crystal; space group; case; experimental value; functional; remark; result
tetragonal Mn2Co4SiAs; I4_1/amd, no. 141; -; -; r²SCAN; -; "highest magnetic moment on any atom 3.26 Bohr magnetons; saturation magnetisation μ_0M_s 1.42 T; absolute value of the spin polarization at EF 100 %; min(E_non-FM) − EFM 313 meV per magnetic atom"
low-cristobalite AlPO4(011) surface; -; -; -; r²SCAN; -; E_surf 1.30 J m-2
orthorhombic TlAgHgTe2; Pnma, no. 62; -; -; r²SCAN+rVV10; -; ΔHf -0.20 eV/atom
orthorhombic SrCuO; Cmcm, no. 63; -; -; r²SCAN; -; ΔHf -1.87 eV/atom
monoclinic Sr2TiSiO6; P2_1/m, no. 11; spin polarisation off; -; r²SCAN; -; ΔHf -3.28 eV/atom
Mn5PdPt4; C2/m; (100) surface; -; r²SCAN; -; E_surf 2.00 J m-2
orthorhombic ScNiSi2; Cmcm, no. 63; -; -; r²SCAN; -; ΔHf -0.77 eV/atom
calcite-type MgCO3; -; -; cohesive energy 2707.7 kJ/mol (298.15 K, atomisation enthalpy at 298 K); AFQMC on cohesion (with the RPA's size correction); -; "AFQMC cohesive energy 5.71 eV/atom; correlation share of E_coh 33 %"
cubic MoMnGa8; Pm-3m, no. 221; -; -; r²SCAN; -; mean atomic volume 18.4 Å3/atom
monoclinic Li2RuTaO6(011) surface; Pc, no. 7; -; -; r²SCAN; -; E_surf 1.12 J m-2
Bi2Po2Te; R-3m; -; -; r²SCAN+rVV10; -; "ρ 8.85 g/cm3; E_compound − E_competing phases -15 meV per atom; E_coh 2.71 eV/atom"
monoclinic ScRhCu2; P2/m, no. 10; -; -; r²SCAN; -; net magnetization 0.00 μB/atom
orthorhombic Al2SnAs2; Pmn2_1, no. 31; -; -; r²SCAN+rVV10; -; net magnetization 0.00 μB/atom
trigonal Fe6Co2Al; P-3m1, no. 164; -; -; r²SCAN; -; "G 84 GPa; E 217 GPa"
tetragonal MnPtO4(310) surface; I4_1md, no. 109; -; -; r²SCAN; may be polar; E_surf 1.60 J m-2
orthorhombic PtWO4; Cmmm, no. 65; -; -; B3LYP; -; "calculated Eg (direct) 1.20 eV; ρ 4.92 g/cm3; E_compound − E_competing phases 197 meV per atom"
tetragonal Cu3AsP; P4/nmm, no. 129; -; -; r²SCAN+rVV10; -; mean atomic volume 14.6 Å3/atom
triclinic Fe2GeO5; P-1, no. 2; -; -; HSE; -; "highest magnetic moment on any atom 4.04 Bohr magnetons; saturation magnetisation μ_0M_s 0.00 T; min(E_non-FM) − EFM -38 meV per magnetic atom"
cubic Co2ZnAl; Fm-3m, no. 225; -; -; GGA-PBEsol; -; ΔHf -0.31 eV/atom
rhombohedral Zn3BN3; R-3, no. 148; -; -; r²SCAN; -; mean atomic volume 11.9 Å3/atom
rhombohedral LiMgH3; R3c, no. 161; -; -; r²SCAN; -; ΔHf -0.34 eV/atom
CSb7; R3m; -; -; r²SCAN+rVV10; -; "ρ 6.24 g/cm3; E_compound − E_competing phases 454 meV per atom; E_coh 2.96 eV/atom; N(EF) 0.28 per eV per atom"
tetragonal Sr7Ru8O24; P4/mmm, no. 123; -; -; r²SCAN; -; "G 86 GPa; E 223 GPa"
Zn2MoSiN4; Pm; -; -; r²SCAN; -; ΔHf -0.56 eV/atom